{"compound": "Ti2TaGe2", "space_group": "P4/mbm, no. 127", "system": "neutral missing Ti atom (v_Ti), 30-atom simulation cell, with respect to the elemental phases", "method": "LAK", "remark": "doubtful: it includes the strain energy of another functional's geometry", "formation energy [eV]": 3.04}
{"compound": "titanium disulfide (TiS2)", "system": "Ta dopant on a Ti site (Ta_Ti) in a sheet, 6.25% Ta-doped", "method": "r²SCAN", "height between the outermost atoms [Å]": 2.846, "mean distance from the doped site to its 6 nearest neighbours [Å]": 2.443, "change in area per atom [%]": -0.149}
{"compound": "Bi8S9O3", "space_group": "P1, no. 1", "method": "BLYP+D3(BJ)", "electron effective mass [m_e]": 0.50}
{"compound": "Ag3In2Sn2", "space_group": "C2/m, no. 12", "system": "(110) surface, t_film = 9.0 Å", "method": "r2SCAN+SOC", "remark": "doubtful: it includes the strain energy of another functional's geometry", "surface energy [J/m2]": 0.42}
{"compound": "strontium orthostannate (Sr2SnO4)", "space_group": "P4_2/ncm, no. 138", "system": "Rh dopant on a Sr site (Rh_Sr), on 1 of 8 sublattice sites", "method": "MGGAC", "net spin moment of the cell [μB]": 1, "largest spin moment on one atom [μB]": 0.836}
{"compound": "W3ReS2Se6", "space_group": "Pm, no. 6", "system": "neutral missing Se atom (v_Se) (site 5 of 6), 24-atom simulation cell, with respect to the elemental phases", "method": "PET-OMAD-S (machine-learned potential)", "remark": "doubtful: it includes the strain energy of another functional's geometry", "formation energy [eV]": 2.21}
{"compound": "CaMnCl4", "space_group": "P2/m", "system": "sheet, 2 layers", "method": "rVV10", "electron affinity [eV]": 4.61}
{"compound": "HfNb3WC5", "space_group": "R3m, no. 160", "system": "Ti dopant on a W site (Ti_W), on 1 of 4 sublattice sites", "method": "PBEsol", "density of states within about 0.4 eV of the Fermi level [states/eV per atom]": 0.315}
{"compound": "BaPdCuGa2", "space_group": "P4/nmm, no. 129", "method": "PET-OMat-S (machine-learned potential)", "elastic constant C44 [GPa]": 27.85, "Poisson's ratio (Hill average)": 0.358, "longitudinal speed of sound in a polycrystal [km/s]": 3.080, "transverse speed of sound in a polycrystal [km/s]": 1.448, "elastic Debye temperature [K]": 174.2}
{"compound": "Hf3Si", "space_group": "Pm-3m, no. 221", "system": "(111) surface, t_film = 7.3 Å", "method": "GAM", "density of states within about 0.2 eV of the Fermi level [states/eV per atom]": 1.248}
{"compound": "NaInAs", "space_group": "P-1, no. 2", "method": "PBEsol", "volume [Å³/atom]": 26.6}
{"compound": "Ba2SrInGaSn2", "space_group": "P1", "method": "MACE-MPA-0 (machine-learned potential)", "volume [Å³/atom]": 35.5}
{"compound": "zinc oxide (ZnO)", "space_group": "R3m, no. 160", "system": "neutral missing O atom (v_O) (site 1 of 3), supercell of 24 atoms", "experiment": "undoped ZnO (phase not stated): band gap = 3.37 eV (bulk literature value)", "method": "HSE06", "calculated widest gap near the Fermi level [eV]": 2.482, "calculated gap between filled and empty levels [eV]": 2.482}
{"compound": "Y5PtAu4", "space_group": "P4/mmm", "system": "(110) surface, 5.0 Å film", "method": "r²SCAN", "mean distance to the nearest neighbour [Å]": 2.857, "distance between the film's outermost nuclei [Å]": 2.595, "shortest distance between two atoms [Å]": 2.772}
{"compound": "Mg3Sc4Cu", "space_group": "P4/mmm, no. 123", "method": "PBEsol", "density of states within about 0.2 eV of the Fermi level [states/eV per atom]": 1.102}
{"compound": "Cr4N", "space_group": "Fdd2, no. 43", "system": "(010) surface, t_film = 4.6 Å", "method": "PBEsol", "remark": "doubtful", "mean distance to the nearest neighbour [Å]": 1.914, "distance between the film's outermost nuclei [Å]": 3.881, "shortest distance between two atoms [Å]": 1.859}
{"compound": "MnRuIr4", "space_group": "P2/m", "method": "PBEsol", "magnetic moment [μB/atom]": 0.23}
{"compound": "Mg2MnCl6", "system": "neutral Mg-on-Cl antisite (next to 2 Mg and 1 Mn) in a sheet, 27-atom cell", "method": "HISS", "remark": "doubtful", "ionization potential [eV]": 4.51}
{"compound": "WGe2", "space_group": "Pnma", "system": "(001) surface, 8.5 Å film", "method": "PET-OMat-S (machine-learned potential)", "surface energy [J/m2]": 2.02}
{"compound": "tantalum pentoxide (Ta2O5)", "space_group": "Cmmm, no. 65", "system": "Au dopant on a Ta site (Au_Ta), on 1 of 8 sublattice sites", "method": "PBEsol", "substitution energy [eV]": 12.17}
{"compound": "ScNiC2", "space_group": "P4/nmm, no. 129", "method": "r²SCAN", "density of states within about 0.2 eV of the Fermi level [states/eV per atom]": 0.392}
{"compound": "Al2B3As3Sb2", "space_group": "Imm2, no. 44", "system": "(010) surface, t_film = 3.7 Å", "method": "HLE17", "calculated band gap [eV]": 0.00}
{"compound": "Fe4CoGa", "space_group": "P4/mmm", "system": "Zn substituting for Ga, 1 in 4", "method": "PET-OMat-S (machine-learned potential)", "substitution energy [eV]": 0.38}
{"compound": "TaIr", "system": "(101) film, about 11 Å thick ({210} on the underlying cubic axes), with Rh for the outermost Ir", "method": "r²SCAN", "density of states within about 0.2 eV of the Fermi level [states/eV per atom]": 0.847}
{"compound": "Cs2LiAgBrCl3", "space_group": "Pmm2, no. 25", "method": "r²SCAN", "volume [Å³/atom]": 31.6}
{"compound": "SrNiF4", "system": "(010) thin film, ~7 Å thick, indexed on the ordered crystal's axes, outermost F replaced by Br", "method": "HSE12s", "calculated band gap [eV]": 5.30}
{"compound": "Sn5Si", "space_group": "Cmc2_1, no. 36", "method": "PBEsol", "mean distance from Sn to its 4 nearest neighbours [Å]": 2.781}
{"compound": "alpha-TeVO4", "space_group": "P2_1/c, no. 14", "system": "(001) surface, t_film = 6.0 Å", "method": "r²SCAN", "surface energy [J/m2]": 0.51}
{"compound": "AuBiTe", "space_group": "P2_13, no. 198", "method": "r²SCAN", "density of states within about 0.4 eV of the Fermi level [states/eV per atom]": 0.420}
{"compound": "Ta2NbV2N5", "space_group": "P3m1, no. 156", "system": "Ti dopant on a vanadium site (Ti_V) (site 1 of 2), on 1 of 8 sublattice sites", "method": "PBEsol", "substitution energy [eV]": -0.75}
{"compound": "Tl5F3Br2", "space_group": "C2/m, no. 12", "method": "PBEsol", "lattice constant a [Å]": 14.82, "lattice constant b [Å]": 4.281, "lattice constant c [Å]": 9.860, "β of the conventional cell [°]": 116.8}
{"compound": "BaNCOI", "space_group": "Pnma, no. 62", "system": "As dopant on a C site (As_C), on 1 of 8 sublattice sites", "method": "vdW-DF2", "remark": "doubtful: it includes the strain energy of another functional's geometry", "substitution energy [eV]": 3.30}